Calculations on an Al_B center in calcite-type ytterbium orthoborate (1 out of 8) with hybrid DFT (HSE06) (remark: doubtful: it includes the strain energy of another functional's geometry) yield a substitutional energy of 0.3 eV.
With DFT-PBEsol, we obtain for Al₂NP in Pmc2₁, #26 a hole eff. mass (directional harmonic avg.) of 0.440 m₀, a polycrystalline shear modulus in the Voigt-Reuss-Hill approximation of 63.66 GPa, a VRH Young's modulus of 163.7 GPa, a ν_VRH of 0.286 and a Vickers hardness predicted by an empirical model of 9.612 GPa.
With DFT (r2SCAN), we obtain for a neutral Pd-on-Sn antisite in Cu2PdSn in Pmn21 (32-atom cell, from the pure elements) an E_form of 0.2 eV.
Calculations on the (11-20) surface of CNbRuZr in P-6m2, #187 (6.2 Å thick layer) with EV93 yield a work function Φ of 3.0 eV.
With DFT (r2SCAN), we obtain for O substituting for N (site 2 of 2) in Sc5ZrN6 in C2/m (1 in 18) an a of 5.522 Å, a cell parameter along the b axis of 9.563 Å, a c lattice constant of 5.518 Å, an average distance from the dopant site to its 6 nearest neighbors of 2.293 Å and an atomic volume change ΔΩ/Ω0 of -0.171 %.
Calculations on an Ag_Co center in Co₃Si in P6₃/mmc, #194 (1 out of 18) with BEEF-vdW yield a substitutional energy of 2.2 eV.
With TM, we obtain for GaLiPtTi in P4/nmm, #129 an average DOS within approximately ±0.4 eV of the Fermi level of 0.444 states/eV per atom.
Calculations on a neutral Pt_Ca center in Ca₂PdPt₈Sr in C2/m, #12 (36-atom host supercell, chemical potentials taken from the elemental phases) with DFT-PBEsol yield an E_form of 3.4 eV.
Calculations on a (010)-oriented film of BaGa₂Si₂Sr₂ (approximately 12 Å thick, indexed in the unit cell of the ordered structure) with hybrid DFT (HSE06) yield a work function Φ of 3.4 eV.
Calculations on Cd₄Se₅Sn in I4/mmm, #139 with DFT (r2SCAN) yield a V/N of 24 Å3/atom.
With DFT-PBEsol, we obtain for a S_Cl center in ClH₂LiO in Pmma, #51 (1 out of 8) a net spin magnetic moment per cell of 1 Bohr magnetons and a max. atomic spin moment ms of 0.485 Bohr magnetons.
Calculations on the (010) surface of Hf2CoSn in P21/m (3.6 Å film) with SevenNet-0 (machine-learned potential) yield a surface energy per unit area of 1.6 J/m^2.
Calculations on Ag₈Cu in R-3, #148 with MEAM (force field) yield a polycrystalline shear modulus in the Voigt-Reuss-Hill approximation of 34.71 GPa, a VRH Young's modulus of 94.65 GPa, a C11 of 174.5 GPa, a C12 of 90.86 GPa, a C13 of 80.25 GPa and a C33 of 188.5 GPa.
Calculations on a (10-10) film of Mg3Sc3Pd2Au (about 12 Å thick (on the ordered crystal's own axes), with Ca for the outermost Mg) with vdW-DF-cx yield a work function Φ of 2.3 eV.
With DFT-PBEsol, we obtain for the (010) surface of Cu₂NiRh in C2/m, #12 (7.7 Å thick layer) a total magnetic moment per atom of 0.2 Bohr magnetons per atom.
Calculations on Ti5MoCu2 in I4/mmm with BEEF-vdW (remark: doubtful: it includes the strain energy of another functional's geometry) yield a formation energy from the elements of -0.1 eV/atom.
Calculations on a Mo_Mn center in AlMnRuTi in F-43m, #216 (1 out of 8) with r²SCAN+rVV10 (remark: doubtful: it includes the strain energy of another functional's geometry) yield a substitutional energy of 0.1 eV.
With MACE-MPA-0 (machine-learned potential), we obtain for a B_C center (next to 6 Nb) in C₂N₄Nb₅Ti in P1, #1 (1 out of 8) a substitutional energy of -0.4 eV.
With DFT (r2SCAN), we obtain for a neutral Va_Zn center (site 6 of 7) in HgS₇TeZn₇ in Pm, #6 (32-atom simulation cell) an average outward relaxation of the first-neighbor shell around the defect of -0.098 Å and a maximum host-atom displacement of 0.391 Å.
With MACE-MPA-0 (machine-learned potential), we obtain for the (11-20) surface of AgAu₂InSb in P3m1, #156 (8.6 Å thick layer) a surface energy per unit area of 0.4 J/m^2.
Calculations on a Sr_Ba center in As₂BaO₈Zr in C2/m, #12 (1 out of 4) with hybrid DFT (HSE06) (remark: doubtful: it includes the strain energy of another functional's geometry) yield a substitutional energy of 0.4 eV.
With r²SCAN+rVV10, we obtain for W substituting for Fe in Fe3Pt in Pm-3n (1 in 24) an average DOS within approximately ±0.4 eV of the Fermi level of 0.536 states/eV per atom, a spin polarization ratio near the Fermi energy of -44.85 %, a net spin magnetic moment per cell of 69.47 Bohr magnetons and a max. atomic spin moment ms of 3.103 Bohr magnetons.
Calculations on the (101) surface of Ag₄Ca₅Pd in P4/mmm, #123 (10.6 Å thick layer) with r²SCAN+D3(BJ) yield an average DOS within approximately ±0.2 eV of the Fermi level of 0.530 states/eV per atom.
Calculations on the (110) surface of C₂OSc₈ in C2/m, #12 (5.6 Å thick layer) with DFT (r2SCAN) yield an average DOS within approximately ±0.2 eV of the Fermi level of 1.098 states/eV per atom.
Calculations on a Zn_Pt center (site 2 of 3) in CoNi₄Pt₅ in P4/mmm, #123 (20% Zn-doped) with DFT-PBEsol yield an a of 2.671 Å, a c lattice constant of 17.64 Å, an average distance from the dopant site to its 12 nearest neighbors of 2.545 Å and an atomic volume change ΔΩ/Ω0 of -2.281 %.
With hybrid DFT (HSE06), we obtain for Cd3S2Se in Immm a calculated largest eigenvalue gap in the neighborhood of the Fermi level of 0.702 eV and a calculated energy separation between the highest filled and lowest empty states of 0.702 eV.
With DFT-PBEsol, we obtain for a neutral Va_Te center (site 1 of 2) in Cd₂Hg₂SeTe₃ in Pmm2, #25 (32-atom host supercell, chemical potentials taken from the elemental phases) an E_form of 1.8 eV.
Calculations on the (001) surface of CsVSe2 in C2/c (10.6 Å film) with SevenNet-l3i5 (machine-learned potential) yield a surface energy per unit area of 0.4 J/m^2.
Calculations on GaPd₂SnSr in P4/nmm, #129 with MS0 yield an average DOS within approximately ±0.4 eV of the Fermi level of 0.519 states/eV per atom.
Calculations on a B_C center in 3R beta-CCuNS in R3m, #160 (1 out of 13) with M06-2X yield a max. atomic spin moment ms of 0.718 Bohr magnetons.
With r²SCAN+D3(BJ), we obtain for an O_N center in IrN₃Sr₃ in P6₃/m, #176 (1 out of 12) a substitutional energy of -2.8 eV.
Calculations on the (110) surface of cerium disilicide in I4₁/amd, #141 (5.7 Å thick layer) with MACE-MPA-0 (machine-learned potential) yield a surface energy per unit area of 1.0 J/m^2.